{"compound": "trigonal Hf2TaSe3Te3", "space_group": "#156", "method": "LDA", "remark": "doubtful: it includes the strain energy of another functional's geometry", "formation energy from the elements [eV atom⁻¹]": -0.86}